DFT results

| crystal | symmetry | case | functional | remark | cell volume per atom [Å3/atom] |
|---|---|---|---|---|---|
| BaAuIn<sub>3</sub> intermetallic | I4mm, No. 107 | -1% biaxial strain in the (110) plane | GGA-PBEsol | - | 27 |
| SrZn<sub>2</sub>F<sub>6</sub> (strontium zinc fluoride) | C2/m, No. 12 | -2.4% biaxial strain in the (001) plane | vdW-DF-cx | - | 14 |
| Na<sub>2</sub>SrBr<sub>4</sub> (sodium strontium bromide) | C2/m, No. 12 | - | PET-OMAD-S (machine-learned potential) | - | 32 |
| Ca<sub>3</sub>AlO (calcium aluminum oxide) | Pm-3m, No. 221 | -1% uniaxial strain along [110] | HSE | doubtful: the k-mesh, or the interpolation on it, may be too coarse | 22 |